## rhombohedral YSc<sub>4</sub>Al<sub>2</sub> intermetallic (R-3m)
DFT (r2SCAN) results
worst-axis resistivity scaling figure of merit ρ<sub>0</sub> × λ: 59.6 ×10⁻¹⁶ Ω m²

## Sr3NiGa10 (Pmmm)
DFT (r2SCAN) results
worst-axis resistivity scaling figure of merit ρ<sub>0</sub> × λ: 43.7 ×10⁻¹⁶ Ω m²

## monoclinic NiPt<sub>8</sub>Au<sub>2</sub> intermetallic (C2/m)
DFT (r2SCAN) results
worst-axis resistivity scaling figure of merit ρ<sub>0</sub> × λ: 16.9 ×10⁻¹⁶ Ω m²
current spin polarization: 21 %

## tetragonal YNi<sub>4</sub>Cu<sub>8</sub> intermetallic (I4/mmm)
DFT (r2SCAN) results
worst-axis resistivity scaling figure of merit ρ<sub>0</sub> × λ: 14.3 ×10⁻¹⁶ Ω m²

## monoclinic scandium tantalum tungsten carbide (Sc<sub>3</sub>Ta<sub>2</sub>WC<sub>6</sub>) (C2/m)
DFT (r2SCAN) results
worst-axis resistivity scaling figure of merit ρ<sub>0</sub> × λ: 19.3 ×10⁻¹⁶ Ω m²

## CaPdAuGa2 (P4/nmm)
DFT (r2SCAN) results
worst-axis resistivity scaling figure of merit ρ<sub>0</sub> × λ: 38.9 ×10⁻¹⁶ Ω m²

## orthorhombic Ru<sub>5</sub>ZnAl<sub>6</sub> intermetallic (Immm)
DFT (r2SCAN) results
worst-axis resistivity scaling figure of merit ρ<sub>0</sub> × λ: 27.2 ×10⁻¹⁶ Ω m²

## rhombohedral SrPdZn<sub>2</sub> intermetallic (R-3m)
DFT (r2SCAN) results
worst-axis resistivity scaling figure of merit ρ<sub>0</sub> × λ: 31.0 ×10⁻¹⁶ Ω m²